[ωB97X-D3(BJ)] Ti(NH2)Br3···NH3 precursor complex on the gas-phase protolysis pathway to Ti(NH2)2Br2 + HBr, singlet: distance between the H and Br atoms that become bonded in the reaction = 3.06 Å, Mayer bond index of the H-Br bond that the reaction creates = 0.00